Simulation summary

Calculations on Te on the Se site (site 1 of 2) in a sheet of In2SSe2 (1-in-8 replacement) with LAK yield an electron affinity of 4.23 eV. Calculations on a (010) slab of PbSnSTe in P21/m, No. 11 (6.5 Å thin film) with HSE12 yield an electron affinity of 3.76 eV. With DFT-LDA, we obtain for a sheet of VTe2 in R3m (1 layer) an electron affinity of 5.23 eV. With HSE03+SOC, we obtain for a (100) slab of Na3Tl2Br5 in C2/m, No. 12 (18.9 Å thin film) an electron affinity of 2.96 eV. Calculations on a (001) slab of Ag2SeO4 (silver selenate) in Fddd, No. 70 (15.7 Å thin film) with rMS-RPBEl yield an electron affinity of 5.02 eV. Calculations on a neutral vacancy on the S sublattice (next to 2 As) in a sheet of AsS2 (30 atoms/cell) with vdW-DF-C09 (remark: doubtful) yield an electron affinity of 3.84 eV. With r2SCAN meta-GGA, we obtain for a (101) slab of K2MnCl4Br2 in I4/mmm, No. 139 (17.0 Å thin film) an electron affinity of 5.76 eV. Calculations on a (001) slab of Li2O (lithia) in P42/mnm, No. 136 (4.6 Å thin film) with SCAN yield an electron affinity of 1.82 eV. Calculations on a (11-20) slab of Cs3K2AgSb2 in R-3m, No. 166 (9.3 Å thin film) with optPBE-vdW yield an electron affinity of 2.78 eV. Calculations on a (0001) slab of RbMo3Se3 in P63/m, No. 176 (4.5 Å thin film) with HSE06 hybrid DFT yield an electron affinity of 3.94 eV. With r2SCAN meta-GGA, we obtain for a (100) slab of BeZnS2 in Pna21, No. 33 (15.5 Å thin film) an electron affinity of 2.70 eV. Calculations on a (010) slab of Cu2CdSiS3Se in Cm, No. 8 (3.9 Å thin film) with r2SCAN meta-GGA yield an electron affinity of 3.90 eV. With HSE06 hybrid DFT, we obtain for the (11-20) surface of MgCd3STe3 in R3m (6.7 Å film) an electron affinity of 3.50 eV. Calculations on a (11-20) slab of ordered Cs0.5Rb0.5CdP in P-3m1, No. 164 (4.4 Å thin film) with DFT (PBEsol) yield an electron affinity of 1.18 eV. Calculations on a (0001) slab of MgMn2F6 in R-3, No. 148 (20.3 Å thin film) with TM (remark: doubtful: the cell's symmetry or starting geometry may have kept it from a lower structure) yield an electron affinity of 4.47 eV. Calculations on a (11-20) slab of NaN3 (sodium azide) in R-3m, No. 166 (10.9 Å thin film) with TM (remark: doubtful) yield an electron affinity of 3.17 eV. With DFT (PBEsol), we obtain for a (001) slab of perovskite SrIrO3 in Pnma, No. 62 (11.0 Å thin film) an electron affinity of 4.93 eV. With DFT (PBEsol), we obtain for a (110) slab of ZnHfN2 in I-42d, No. 122 (8.3 Å thin film) an electron affinity of 2.75 eV. With rVV10, we obtain for an ultrathin sheet of CoCl3 (cobalt trichloride) in P-31m, No. 162 (3 ML) an electron affinity of 5.70 eV. Calculations on a sheet of HfPtS4 in C2/m (2 layers) with DFT-LDA yield an electron affinity of 5.17 eV. Calculations on an ultrathin sheet of CdZn2Se3 in P21/m, No. 11 (thickness 1 layer) with HSE06+D3 yield an electron affinity of 3.45 eV. With DFT (PBEsol), we obtain for a (100) slab of Ag2SiS3 in Cmc21, No. 36 (5.7 Å thin film) an electron affinity of 3.70 eV. Calculations on a neutral In vacancy (site 8 of 8) in a sheet of In4Se3S (32-atom cell) with r2SCAN+rVV10 (remark: doubtful) yield an electron affinity of 5.94 eV. Calculations on a (010) slab of LiVTiSe4 in Cm, No. 8 (8.7 Å thin film) with r2SCAN meta-GGA (remark: doubtful) yield an electron affinity of 5.15 eV.